When TlSrIO6 in P-6c2 is calculated with r2SCAN, the density is 6.13 g/cc, the decomposition energy (negative if stable) is 17 meV atom⁻¹ and the cohesive energy is 3.65 eV atom⁻¹.

When Li2SiTeO6 in R3 is calculated with r2SCAN, the density is 5.02 g/cc, the decomposition energy (negative if stable) is 112 meV atom⁻¹ and the cohesive energy is 4.68 eV atom⁻¹.

We ran r2SCAN on Sr2CoRuO6 in C2/m and found that its density is 6.00 g/cc, its decomposition energy (negative if stable) is 12 meV atom⁻¹ and its cohesive energy is 5.24 eV atom⁻¹.

We ran r²SCAN+rVV10 on Hg3Re2O8 in C2/m (spin-restricted) and found that its density is 7.52 g/cc and its cohesive energy is 4.41 eV atom⁻¹.

We ran PBE on CdGeO3 ilmenite in R-3 and found that its density is 6.55 g/cc, its decomposition energy (negative if stable) is 19 meV atom⁻¹ and its cohesive energy is 4.18 eV atom⁻¹. Experimentally, CdGeO3 (diopside type, C2/c) has a density of 5.7 g/cm³ (direct density measurement).

We ran r2SCAN on delta-AuSn in P6_3/mmc and found that its density is 11.39 g/cc, its cohesive energy is 3.47 eV atom⁻¹ and its density of states at the Fermi level is 0.32 per eV per atom. Experimentally, it has a density of 11.6 g/cm³ (NiAs type).

When OsAlSi in P2_13 (spin-restricted) is calculated with PBE, the density is 8.19 g/cc, the cohesive energy is 5.28 eV atom⁻¹ and the density of states at the Fermi level is 0.46 per eV per atom.

When Sr3Mg4Zn2N6 in P-3m1 is calculated with r2SCAN, the density is 4.54 g/cc, the decomposition energy (negative if stable) is 57 meV atom⁻¹ and the cohesive energy is 3.65 eV atom⁻¹.

When Cs2BaSrF6 in Fm-3m is calculated with PBE, the density is 4.10 g/cc, the decomposition energy (negative if stable) is 32 meV atom⁻¹ and the cohesive energy is 4.56 eV atom⁻¹.

We ran r2SCAN on CuMg2AlSe4 in Pmn21 and found that its density is 3.95 g/cc, its decomposition energy (negative if stable) is 16 meV atom⁻¹ and its cohesive energy is 3.72 eV atom⁻¹.

We ran r2SCAN on WCoB2 in Pnma and found that its density is 12.20 g/cc, its cohesive energy is 6.56 eV atom⁻¹ and its density of states at the Fermi level is 0.49 per eV per atom.

We ran r2SCAN on Na2CuSbS4 in I-42m and found that its density is 3.06 g/cc and its decomposition energy (negative if stable) is 89 meV atom⁻¹.